Q: What does RPBE give for an ordered alloy with Be substituting for 1 of 8 Al atoms in AlN (space group P63mc, #186) (hexagonal wurtzite, P3m1-symmetric Al7BeN8 cell with no net charge, stretched along [0001], free of lateral and shear stress) (remark: the cell distorts with no load, and only one orientation of that was followed)?
A: The true tensile stress at 15% strain is 28.1 GPa, the true tensile stress at 16.1% strain is 28.4 GPa and the true tensile stress at 17.5% strain is 27.9 GPa.

Task: estimate the LC-ωPBE-D3(BJ)/SMD//B3LYP-D4 result for the oxidation of the Si-Si bond in the silicon cluster model SiHF2-SiH3 by aqueous H2O2/HCl (multi-step oxidation pathway, 3 extra explicit waters, 1 mol L⁻¹ pre-associated etchant) (remark: this method missed its lab check; the change with temperature is unreliable).
Answer: log10(k_Eyring/s⁻¹) per bond at 80 °C with 1 mol/L pre-associated etchant -2.4

Q: What does rev-vdW-DF2 give for the surface step CH2C(O)CHCC* + O* → CHC(O)CHCC* + OH* on the (100) face of rhodium (remark: this method missed its lab check; the barrier may be too low, as DFT didn't follow the whole path)?
A: The activation barrier from reactants adsorbed at infinite separation is 1.42 eV.

Task: estimate the r2SCAN meta-GGA result for an additional O atom in a-TaB2 (one cell, migration-limiting saddle on the easiest endless route, neighbours B 1.40 Å, Ta 1.99 Å, Ta 2.03 Å, zero-point energy not included) (remark: not checked against measurements; an unconverged hop may be higher; for H in metallic glasses such barriers are mostly above the measured ones; a learned potential made the glass).
Answer: activation energy of permeability (per atom, from triplet-state O2 gas) 0.09 eV and activation barrier for diffusion 2.61 eV

Task: estimate the optB88-vdW//rev-vdW-DF2 result for bond cleavage in SiH2I2* yielding SiH2I* and I* on the Co/Si-terminated (100) facet of CoSi decorated with Si adatoms at 13.7 nm⁻² (supercell area of 1.17 nm²) (remark: the same calculation in rev-vdW-DF2 missed its lab check on clean surfaces' barriers; it binds differently on the clean surface).
Answer: coverage-induced shift of the transition-state energy from its clean-surface value, both relative to the gas phase 1.95 eV

Q: What does HSE06 on r²SCAN geometries give for an In atom (bonded to 5 O; to 6 O without the defect; 2.48 Å from the defect) at an O vacancy holding two H (charge +2; as one H on metal and a hydroxyl; the missing O was bonded to 2 In and 1 Zn; nearest metals Zn at 1.8 Å, In at 2.2 Å, In at 2.5 Å, In at 3.4 Å and In at 3.4 Å) in amorphous ternary oxide containing indium and zinc in a mole ratio of 5 to 1 (remark: such values missed their lab check, which had only other elements; a learned potential made the glass)?
A: The nuclear quadrupole interaction constant C_Q(¹¹⁵In) is -273 MHz.

Q: What does HSE06 hybrid DFT give for Al on Hf's site next to In on Hf's site in monoclinic HfO2 (space group P21/c) (charge -1, spin 1/2, about C1 symmetry, nucleus: O with 1 Al at 1.87 Å and 1 Hf at 2.13 Å, with the most spin) (remark: this charge is never the stable one)?
A: The ¹⁷O A-tensor eigenvalue of smallest magnitude is 40.0 MHz, the oxygen-17 hyperfine interaction tensor eigenvalue with the middle absolute value is 40.7 MHz, the oxygen-17 hyperfine interaction tensor eigenvalue farthest from zero is -242 MHz and the core correction A1c to the ¹⁷O Fermi-contact hyperfine coupling is 80.7 MHz.

Task: estimate the r²SCAN ΔSCF on HSE06 geometries result for an O atom (bonded to 1 Al at 1.88 Å, 1 Zn at 1.94 Å and 1 In at 2.11 Å; bonded to the added Al; 1.3 Å into the amorphous In3GaZn2O8 from the interface) at Al on In's site with added H (charge +1; 0.6 Å into the amorphous In3GaZn2O8 from the interface) in a stack of HfO2 on In3GaZn2O8 (both amorphous) (remark: atoms' shifts narrowly missed their lab check; one small model of the interface).
Answer: O 1s core-level shift with respect to the mean binding energy in the interior of a-In3GaZn2O8 without the defect -0.04 eV

Task: estimate the RPBE//rev-vdW-DF2 result for 1,3-cyclohexadiene adsorbed on Mo(110) precovered with 1.8 CH2CHCHCH2 per nm² (1.12 nm² cell, chd: 1,3-cyclohexadiene) (remark: the same calculation in rev-vdW-DF2 missed its lab check on clean surfaces; the layer has a lower arrangement that the search missed).
Answer: ΔE_ads (negative for stable adsorption) -0.60 eV and change in adsorption energy relative to the clean surface (positive = weaker binding) 0.40 eV

Task: estimate the HSE06-D3(BJ)//r²SCAN+rVV10 result for the reaction O-H* + SiMe(OMe)3 + MeNH2 → O-SiMe(OMe)2* + MeOH + MeNH2 (first ligand exchange) on hydroxylated α-cristobalite SiO2(101) (single silanols, 4.9 OH/nm²) (cell area 1.63 nm²) (remark: r2SCAN+rVV10 missed its lab check on barriers).
Answer: activation energy from the adsorbed state 0.75 eV, TS energy relative to isolated reactants -1.15 eV, reverse barrier from the adsorbed products 0.60 eV and effective activation barrier E_eff (maximum height of any state above any preceding state, desorption included) 1.22 eV

Q: What does HSE06 hybrid DFT give for interstitial vanadium (V, which isn't a vacancy) in diamond-cubic Ge (space group Fd-3m) (at the measured lattice, charge +1, spin 2, about Td symmetry, nucleus: Ge with 4 Ge at 2.45 to 2.51 Å and 1 V at 2.85 Å, 2.85 Å from the atom with the most spin, mean of 6 alike) (remark: a mean over unlike nuclei or directions; the isotropic part lacks core polarization)?
A: The ⁷³Ge isotropic HF parameter a is 0.19 MHz and the anisotropic ⁷³Ge hyperfine coupling constant b (A∥ = a + 2b) is -0.87 MHz.

Q: What does transition-state theory on RPBE with PBEsol's prefactor give for a single Co adatom on Pt(111) under 1.5% of biaxial tension (remark: not checked against measurements)?
A: The hopping rate per path in the easiest direction at 25 °C is 7.6e+08 s⁻¹, the hopping rate per path in the easiest direction at 100 °C is 4.3e+09 s⁻¹, the hopping rate per path in the easiest direction at 250 °C is 3e+10 s⁻¹ and the hopping rate per path in the easiest direction at 400 °C is 9.1e+10 s⁻¹.

Task: estimate the r²SCAN-D4//ωB97X-D3(BJ) result for the reactant complex of the gas-phase protolysis SiBr(OH)3 + H2O → Si(OH)4 + HBr (singlet) (remark: not checked against measurements).
Answer: enthalpy minus the summed enthalpies of the isolated reactants, all at 298 K -29.9 kJ/mol

Task: estimate the DD-PBE0 on HSE06 geometries result for the lanthanum–hydrogen complex (La_Hf–H_i) in HfZrO4 (space group Pc, #7) (polar orthorhombic phase, Hf and Zr in alternate (001) planes, charge +1, spin 1/2, about C1 symmetry, nucleus: O with 1 O at 2.07 Å, 2 Hf at 2.20 to 2.25 Å and 2 Zr at 2.20 to 2.35 Å, 2.07 Å from the atom with the most spin) (remark: a lower, rearranged state exists).
Answer: isotropic ¹⁷O HFCC -67.1 MHz, A_dip(¹⁷O) (A∥ = A_iso + 2A_dip) -66.2 MHz, ¹⁷O quadrupolar coupling constant CQ -6.38 MHz and Voronoi spin population of the atom 0.404 electrons

Task: estimate the r2SCAN meta-GGA result for an O atom (bonded to 2 In and 2 Zn; 3.80 Å from the defect) at an O vacancy holding two H (charge +2; as one H on metal and a hydroxyl; the missing O was bonded to 4 In; nearest metals In at 1.9 Å, In at 2.0 Å, In at 2.4 Å, In at 2.6 Å and In at 3.3 Å) in amorphous In-Zn oxide (In:Zn = 2:1) (remark: such values missed their lab check; a learned potential made the glass; includes a lasting rearrangement of the glass).
Answer: ¹⁷O C_Q -2.80 MHz and asymmetry parameter η of the electric field gradient tensor 0.51

Q: What does harmonic transition-state theory on optB88-vdW//rev-vdW-DF2 give for the surface reaction H2O* + I* → HI* + OH* on the Al-terminated NiAl(100) surface (remark: the same calculation in rev-vdW-DF2 missed its lab check on barriers; no saddle was found on the path)?
A: The lg(k_rev/s⁻¹) at 300 °C, site-normalised, unit coverages is 13.0.